## monoclinic Na3IrCl7 (space group No. 8)
r2SCAN+rVV10 results
conduction-band effective mass: 8.00 m0

## CaLa2SnO6 (space group R-3)
r2SCAN results
conduction-band effective mass: 0.89 m0

## C16H16Cl2GaNO3 (space group P-1)
r2SCAN+rVV10 results
conduction-band effective mass: 11.00 m0

## cubic AlTi4Te8 (space group No. 216)
r2SCAN+rVV10 results
conduction-band effective mass: 1.00 m0

## KCaPrCl6 (space group P-31c)
r2SCAN+rVV10 results
conduction-band effective mass: 3.90 m0

## triclinic C28H24N2O4S4 (space group No. 2)
r2SCAN+rVV10 results
conduction-band effective mass: 2.90 m0

## monoclinic Li6Br5Cl (space group No. 12)
r2SCAN results
conduction-band effective mass: 0.39 m0

## monoclinic K2Ca2WO6 (space group No. 12)
r2SCAN results
conduction-band effective mass: 2.00 m0

## Na3O(OH) (space group Ima2)
r2SCAN results
conduction-band effective mass: 0.44 m0

## monoclinic RbTlInCl3 (space group No. 12)
r2SCAN+rVV10 results
conduction-band effective mass: 1.40 m0

## orthorhombic SrLa3Ni2O8 (space group No. 38)
r2SCAN+U results
conduction-band effective mass: 1.60 m0

## La2AcGaN4 (space group Cmcm)
r2SCAN results
conduction-band effective mass: 0.43 m0

## tetragonal LiTlBr4 (space group No. 82)
r2SCAN+rVV10 results
conduction-band effective mass: 0.57 m0

## triclinic Sb4O2S3 (space group No. 2)
r2SCAN+rVV10 results
conduction-band effective mass: 0.70 m0

## monoclinic K3NpF6 (space group No. 14)
r2SCAN results
conduction-band effective mass: 0.57 m0

## rhombohedral Rb3TaTeSe3 (space group No. 160)
r2SCAN+rVV10 results
conduction-band effective mass: 1.30 m0

## monoclinic potassium ytterbium tungstate (space group No. 15)
r2SCAN results
conduction-band effective mass: 44.00 m0

## orthorhombic KZnAuSe2 (space group No. 67)
r2SCAN+rVV10 results
conduction-band effective mass: 0.38 m0

## orthorhombic palladium disulfide
HSE06 + SOC results
conduction-band effective mass: 0.57 m0

## beta-Sn2P2O7 (space group P-1)
r2SCAN results
conduction-band effective mass: 0.88 m0

## orthorhombic thallium thiocyanate (space group No. 57)
r2SCAN results
conduction-band effective mass: 0.47 m0

## triclinic RhGeF6 (space group No. 2)
r2SCAN results
conduction-band effective mass: 4.50 m0

## K2ReI2Br4 (space group C2/m)
r2SCAN+rVV10 results
conduction-band effective mass: 3.30 m0

## cubic Fr2AgScF6 (space group No. 225)
r2SCAN results
conduction-band effective mass: 0.54 m0